Simulation summary

protolytic elimination of CH4 from SiCl(CH3)2(NH2) + NH3 to form SiCl(CH3)(NH2)2 in the gas phase by ωB97X-D3(BJ) → Si-C distance (reacting bond in the first reactant) 1.86 Å, Si-C Mayer bond order (reacting bond in the first reactant) 1.16, Hirshfeld charge on the Si in the first reactant 0.41 e, H-N distance (reacting bond in the second reactant) 1.01 Å, H-N Mayer bond order (reacting bond in the second reactant) 1.00
SiH(CH3)3 + SiH4 → SiH2(CH3)2 + SiH3CH3 ligand-exchange transition state in the gas phase, singlet-state reaction by ωB97X-D3(BJ) → Si-C distance (breaking bond) 2.16 Å, Si-C Mayer bond order (breaking bond) 0.56, Si-H distance (breaking bond) 1.66 Å, Si-H Mayer bond order (breaking bond) 0.46, Si-H distance (forming bond) 1.70 Å, Si-H Mayer bond order (forming bond) 0.39
the intermediate in the aqueous cleavage of the Si-C bond of Si(OSiH3)(OH)2-CH3 (a cluster model of a low-k organosilicate) by NH2O⁻, 3 further explicit waters, etchant at 1 mol/L, associative path; at this point: adduct by B3LYP-D4/C-PCM → Si-C distance (bond to the leaving group) 1.882 Å
gas-phase ligand exchange between SiCl2(CH3)2 and Al(CH3)3 to form SiCl(CH3)3 and Al(CH3)2Cl by ωB97X-D3(BJ) → Si-C distance (new bond in the first product) 1.86 Å, Si-C Mayer bond order (new bond in the first product) 1.15, Hirshfeld charge on the Si in the first product 0.39 e, Al-Cl distance (new bond in the second product) 2.11 Å, Al-Cl Mayer bond order (new bond in the second product) 1.14, Hirshfeld charge on the Al in the second product 0.58 e
intermediate of the gas-phase reaction MoH2Cp2 + Si(CH3)(OSiH3)3 → MoH2(CH3)Cp + Si(OSiH3)3(cyclo[CHCHCHCHCH]), singlet, whose only reacting bonds are the old Mo-C and the new Mo-C; second reactant: a molecular model of a methyl; surface modeled: a low-k organosilicate by ωB97X-D3(BJ) → Si-C distance (bond that the reaction forms) 2.89 Å, Si-C Mayer bond order (bond that the reaction forms) 0.07
second transition state in the aqueous cleavage of the Si-C bond of Si(OH)2F-CH2SiH3 (a cluster model of SiC or SiCO) by water (helped by ethylenediamine), 3 further explicit waters, etchant at 1 mol/L, associative path; at this point: Si-C breaks and 2 H transfers by B3LYP-D4/C-PCM → Si-C distance (bond to the leaving group) 2.797 Å, magnitude of the imaginary frequency 224 cm-1
intermediate in the aqueous cleavage of the Si-C bond of SiF3-CH2CH2SiH3 (a cluster model of SiC or SiCO) by OH⁻, 3 further explicit waters, etchant at 1 mol/L, associative path; at this point: adduct by B3LYP-D4/C-PCM → Si-C distance (bond to the leaving group) 1.876 Å, Si-O distance (new bond) 1.690 Å, angle between the new bond and the bond to the leaving group 122 degrees
first intermediate in the aqueous cleavage of the Si-C bond of Si(OH)3-CH3 (a cluster model of a low-k organosilicate) by acid hydrolysis with H3O⁺, 4 further explicit waters, etchant at 1 mol/L, dissociative path; at this point: with the bond broken and nothing in its place by B3LYP-D4/C-PCM → Si-C distance (bond to the leaving group) 3.066 Å
transition state of the gas-phase silylation Mo(CH2CHCH2)Cp(CO)2 + Si2Cl6 → Mo(SiCl3)Cp(CO)2 + SiCl3CH2CHCH2, singlet-state reaction by ωB97X-D3(BJ) → Si-C distance (forming bond) 1.88 Å, Si-C Mayer bond order (forming bond) 0.97
Ga(CH3)3 + SiCl(CH3)3 → Ga(CH3)2Cl + Si(CH3)4 ligand-exchange transition state in the gas phase, singlet-state reaction by ωB97X-D3(BJ) → Si-C distance (forming bond) 2.47 Å, Si-C Mayer bond order (forming bond) 0.41